Crystal & Space group & System & experiment & Method & Result \\
\hline
wurtzite ZnSe & P63mc & -2.4% biaxial strain in the (10-10) plane & unstrained ZnSe (wurtzite, P63mc): band gap 2.8 eV (0 K, direct) & HSE06@PBE & calculated band gap E$_g$ 2.2 eV \\
wurtzite boron phosphide & P6$_3$mc, No. 186 & - & - & DFT-LDA & min. optical phonon freq. at Γ (imag. as negative) 213.4 cm-1 \\